Computed values

When an O atom (bonded to 2 Ga and 1 Zn; 3.41 Å from the defect) at an O vacancy (charge 0; the missing O was bonded to 2 Ga and 2 Zn; nearest metals Zn at 1.6 Å, Ga at 1.6 Å, Zn at 2.2 Å, Ga at 2.3 Å and Ga at 3.2 Å) in amorphous Ga-Zn mixed oxide with a molar Ga-to-Zn ratio of 5:1 is calculated with LAK on r2SCAN geometries (remark: such values missed their lab check; a learned potential made the glass), the ¹⁷O quadrupolar coupling constant C_Q is 3.11 MHz. When fluorine at the Σ5 (210)[001] symmetric tilt grain boundary in fcc copper (0.86 nm² per solute atom) is calculated with r²SCAN (remark: only its sign was checked against measurements), the Rice-Wang ΔW_sep per solute, most favorable free-surface site on either side of the fracture (< 0 embrittling) is -1.60 eV and the change in the Griffith work of interfacial separation due to the solute (most stable site on either fracture surface) is -0.30 J m-2. We ran HISS on a Ni-on-Hf substitution in monoclinic hafnium oxide (total magnetization (μB): 2 for q = +2, 1 for q = +1) (remark: the same atoms are lower as another defect; such values missed their lab check) and found that its emission FWHM at 0 K for electron capture in charge state +2 is 0.54 eV. We ran ωB97X-D3(BJ) on the gas-phase reaction Ru(chd)(CO)2 + cyclo[NHSiH2NHSiH2] → RuH(cyclo[NSiH2NHSiH2])(chd)(CO)2 (second reactant: a molecular model of a silazane ring of two Si; surface modeled: silicon nitride; chd: 1,3-cyclohexadiene) (remark: the path may end in a higher isomer of the product) and found that its Hirshfeld (stockholder) charge of ruthenium in the product is 0.37 e.